Calculated properties

Calculations on a neutral Pt vacancy (site 2 of 4) in Nb2CrPt9 in P4/mmm (24-atom cell) with PBEsol+DMFT yield a largest long-lived d-shell local moment in the paramagnetic state of 4.252 Bohr magnetons and a largest unscreened (instantaneous) d-shell local moment of 4.349 Bohr magnetons. With PBEsol+DMFT, we obtain for substitutional Mn on the Si site (Mn_Si) in B2 cobalt monosilicide (1 in 16) a largest long-lived d-shell local moment in the paramagnetic state of 3.305 Bohr magnetons and a largest unscreened (instantaneous) d-shell local moment of 3.493 Bohr magnetons.